| Crystal | Symmetry | Case | Functional | Remark | Result |
|---|---|---|---|---|---|
| BaZnP2O7 | P-1 | Sb substituting for Zn, 1 in 4 | PBEsol | doubtful | theoretical widest gap near the Fermi level 2.350 eV |
| lanthanum cobalt nickel phosphide (LaCoNiP₂) | - | (100)-oriented film, approx. thickness 8 Å, Sc instead of the outermost La | HSE06 | - | theoretical band gap 0.00 eV |
| NaSrBi | P-62m | (10-10) surface, 14.4 Å film | HSE06 | - | electron affinity 2.51 eV |
| monoclinic IrNiCuAg₄ intermetallic | Cm, No. 8 | - | HISS | - | theoretical band gap 0.00 eV |